TaNbSn4Se12, sheet
functional: PBE+rVV10L
remark: doubtful: it includes the strain energy of another functional's geometry
alloy formation energy referenced to the corresponding NbSn2Se6 and TaSn2Se6 sheets: -0.659 meV per atom